SF6 adsorbed on bare CoSi2(111), ending in a Si-Co-Si trilayer, coverage 0.91 per nm², intact by r²SCAN+rVV10 (remark: at best metastable, as a reacted form is lower in r2SCAN+rVV10) => Q<sub>Bader</sub>(adsorbate), net -0.04 e, ΔΦ -0.06 eV
atomic H adsorbed on Al-terminated θ-CuAl2(001) precovered with 5.5 Cl per nm², supercell area of 1.46 nm² by rev-vdW-DF2 => adsorbate net charge from Bader charge analysis -0.83 e, Δφ on adsorption 0.01 eV, highest harmonic wavenumber of the adsorbate 1607 cm^-1
NiCp2 adsorbed on Ni/Si-terminated NiSi(111) precovered with 1.3 (Cp) per nm², supercell area of 1.54 nm² by rev-vdW-DF2 => adsorbate net charge from Bader charge analysis -1.07 e, Δφ on adsorption -0.04 eV, highest harmonic wavenumber of the adsorbate 3156 cm^-1
Mo(cyclo[CCHCHCHCH])(CH2CHCH2)(CO)2 adsorbed on Mo(321) by rev-vdW-DF2 => adsorbate net charge from Bader charge analysis -3.80 e, ΔΦ<sub>ads</sub> at an area of 1.67 nm² per adsorbate -0.44 eV, highest harmonic wavenumber of the adsorbate 3105 cm^-1
CH3CO adsorbed on Ni(111) by rev-vdW-DF2 => adsorbate net charge from Bader charge analysis -0.39 e, ΔΦ<sub>ads</sub> at an area of 0.85 nm² per adsorbate -0.41 eV, highest harmonic wavenumber of the adsorbate 3013 cm^-1
Ru(EtCp)(dmpd) adsorbed on Ru(0001) precovered with 5.0 O per nm², 1.59 nm² cell, dmpd: 2,4-dimethylpentadienyl by rev-vdW-DF2 => adsorbate net charge from Bader charge analysis 0.36 e, Δφ on adsorption -1.40 eV, highest harmonic wavenumber of the adsorbate 3146 cm^-1
Co(CO)<sub>3</sub>(NO) on bare TiO<sub>2</sub> anatase (101), adsorbed as the whole molecule, 0.86 per square nanometre by r²SCAN+rVV10 => Q<sub>Bader</sub>(adsorbate), net 0.00 e, vacuum level shift upon adsorption -0.64 eV
NEt3 adsorbed on bare TiN(100), adsorbed as the whole molecule, 0.86 per square nanometre by r²SCAN+rVV10 => Q<sub>Bader</sub>(adsorbate), net -0.06 e, ΔΦ -0.68 eV
Hf(NEtMe)4 adsorbed on amorphous Al2O3 with 7.2 F per nm², adsorbed as the whole molecule, 0.45 per square nanometre by r²SCAN+rVV10 (remark: one small patch, and a learned potential made the glass; the surface is metastable, as it has a lower form; a bond of the surface opens) => Q<sub>Bader</sub>(adsorbate), net 0.09 e, vacuum level shift upon adsorption -1.29 eV
atomic H adsorbed on amorphous HfO2 with 6.7 OH per nm², coverage 0.84 per nm² by r²SCAN+rVV10 (remark: one small patch, and a learned potential made the glass) => Q<sub>Bader</sub>(adsorbate), net 0.58 e, vacuum level shift upon adsorption -0.20 eV, absolute value of the Hirshfeld magnetic moment on the adsorbate 0.00 μ_B
MeOH adsorbed on hydroxylated bixbyite In2O3(111), with 3.4 bridging OH per nm², coverage 0.56 per nm², intact by r²SCAN+rVV10 => Q<sub>Bader</sub>(adsorbate), net 0.01 e, vacuum level shift upon adsorption -0.15 eV
CHCN on the (111) surface of copper by rev-vdW-DF2 => adsorbate net charge from Bader charge analysis -0.85 e, ΔΦ<sub>ads</sub> at an area of 0.9 nm² per adsorbate -0.15 eV, highest harmonic wavenumber of the adsorbate 3052 cm^-1
ScCl2 adsorbed on Al/Sc-terminated Al3Sc(111) by rev-vdW-DF2 => adsorbate net charge from Bader charge analysis -0.06 e, ΔΦ<sub>ads</sub> at an area of 1.16 nm² per adsorbate -0.07 eV, highest harmonic wavenumber of the adsorbate 313 cm^-1
W(cyclo[CCHCHCHCHCH])(C6H6) adsorbed on Si-terminated tetragonal WSi2(112) by rev-vdW-DF2 => adsorbate net charge from Bader charge analysis -0.64 e, ΔΦ<sub>ads</sub> at an area of 1.66 nm² per adsorbate -0.66 eV, highest harmonic wavenumber of the adsorbate 3096 cm^-1
PH on the (211) surface of rhodium by rev-vdW-DF2 => adsorbate net charge from Bader charge analysis 0.10 e, ΔΦ<sub>ads</sub> at an area of 1.07 nm² per adsorbate -0.11 eV, highest harmonic wavenumber of the adsorbate 2238 cm^-1
CH3 adsorbed on Si-terminated IrSi(011) (axes b < a < c) precovered with 3.2 (Cp) per nm², 1.57 nm² cell by rev-vdW-DF2 => adsorbate net charge from Bader charge analysis -0.64 e, Δφ on adsorption 0.03 eV, highest harmonic wavenumber of the adsorbate 3025 cm^-1
Ti(NMe2)4 adsorbed on Si(100)-(2×1), with one H on each dimer atom, adsorbed as the whole molecule, 0.85 per square nanometre by r²SCAN+rVV10 => Q<sub>Bader</sub>(adsorbate), net 0.01 e, vacuum level shift upon adsorption -0.23 eV
Ti(CH3CH(CH3)O)3 adsorbed on Si-terminated C54-TiSi2(111) by rev-vdW-DF2 => adsorbate net charge from Bader charge analysis -0.05 e, ΔΦ<sub>ads</sub> at an area of 1.82 nm² per adsorbate -0.83 eV, highest harmonic wavenumber of the adsorbate 3024 cm^-1
SiMe3Cl adsorbed on fluorinated rutile SnO2(110), with 4.7 terminal F and 4.7 bridging F per nm², adsorbed as the whole molecule, 0.78 per square nanometre by r²SCAN+rVV10 => Q<sub>Bader</sub>(adsorbate), net 0.11 e, vacuum level shift upon adsorption -0.73 eV
atomic N adsorbed on Ir(111) precovered with 13.6 F per nm², 1.03 nm² cell by rev-vdW-DF2 => adsorbate net charge from Bader charge analysis -0.62 e, Δφ on adsorption 0.03 eV, highest harmonic wavenumber of the adsorbate 611 cm^-1
NH<sub>3</sub> adsorbed on AlN(0001) with OH on 3/4 of the top Al atoms and H<sub>2</sub>O on the remaining 1/4, adsorbed as the whole molecule, 1.00 per square nanometre by r²SCAN+rVV10 (remark: the slab has an unscreened polarization field; the surface is metastable, as it has a lower form; at best metastable, as a reacted form is lower in r2SCAN+rVV10) => Q<sub>Bader</sub>(adsorbate), net 0.05 e, vacuum level shift upon adsorption -0.27 eV
aniline adsorbed on 4H-SiC(0001), with one H on each top Si atom, coverage 1.02 per nm², intact by r²SCAN+rVV10 => Q<sub>Bader</sub>(adsorbate), net 0.01 e, vacuum level shift upon adsorption 0.22 eV
Al(Me-amd)Cl adsorbed on Al/Rh-terminated RhAl(110), Me-amd: N,N'-dimethylacetamidinate by rev-vdW-DF2 => adsorbate net charge from Bader charge analysis 0.44 e, ΔΦ<sub>ads</sub> at an area of 1.01 nm² per adsorbate -0.82 eV, highest harmonic wavenumber of the adsorbate 3039 cm^-1
MoCl<sub>5</sub> on α-cristobalite SiO<sub>2</sub>(101) with 4.9 single silanols per nm², adsorbed as the whole molecule, 0.61 per square nanometre by r²SCAN+rVV10 => Q<sub>Bader</sub>(adsorbate), net -0.05 e, vacuum level shift upon adsorption 0.06 eV, absolute value of the Hirshfeld magnetic moment on the adsorbate 0.98 μ_B
B2 adsorbed on Co/Si-terminated CoSi(100) by rev-vdW-DF2 (remark: the surface itself rearranges) => adsorbate net charge from Bader charge analysis -1.71 e, ΔΦ<sub>ads</sub> at an area of 1.17 nm² per adsorbate 0.10 eV, highest harmonic wavenumber of the adsorbate 1069 cm^-1
Pt(MeCp)Me3 adsorbed on Si0.5Ge0.5(100)-(2×1), with one H on each dimer atom, adsorbed as the whole molecule, 0.82 per square nanometre by r²SCAN+rVV10 (remark: one random arrangement of the alloy) => Q<sub>Bader</sub>(adsorbate), net -0.01 e, vacuum level shift upon adsorption -0.22 eV
MeSH adsorbed on bare θ-TaN(0001), ending in Ta, adsorbed as the whole molecule, 1.12 per square nanometre by r²SCAN+rVV10 (remark: the surface is metastable, as it has a lower form; at best metastable, as a reacted form is lower in r2SCAN+rVV10) => Q<sub>Bader</sub>(adsorbate), net -0.40 e, ΔΦ -1.05 eV
Hf(CH<sub>2</sub>)(CH<sub>3</sub>) on Hf/N-terminated HfN(100) by rev-vdW-DF2 => adsorbate net charge from Bader charge analysis -0.54 e, ΔΦ<sub>ads</sub> at an area of 1.03 nm² per adsorbate 0.42 eV, highest harmonic wavenumber of the adsorbate 2990 cm^-1
aniline adsorbed on bare Pd(111), coverage 0.95 per nm², intact by r²SCAN+rVV10 => Q<sub>Bader</sub>(adsorbate), net 0.14 e, ΔΦ -1.16 eV
H<sub>2</sub>S/diamond(111) with 1 ML of H atop the surface C atoms, adsorbed as the whole molecule, 1.14 per square nanometre by r²SCAN+rVV10 => Q<sub>Bader</sub>(adsorbate), net -0.01 e, vacuum level shift upon adsorption -0.14 eV
Al(CH<sub>2</sub>CHCH<sub>2</sub>)Cl on Al/Ir-terminated IrAl(110) by rev-vdW-DF2 => adsorbate net charge from Bader charge analysis 0.49 e, ΔΦ<sub>ads</sub> at an area of 1.02 nm² per adsorbate -0.04 eV, highest harmonic wavenumber of the adsorbate 3071 cm^-1
AlCl3 on hydroxylated β-Ga2O3(010) with 5.8 nm⁻² terminal and 5.8 nm⁻² bridging OH, undissociated, 0.73 molecules/nm² by r²SCAN+rVV10 (remark: at best metastable, as a reacted form is lower in r2SCAN+rVV10) => Q<sub>Bader</sub>(adsorbate), net 0.20 e, vacuum level shift upon adsorption 1.03 eV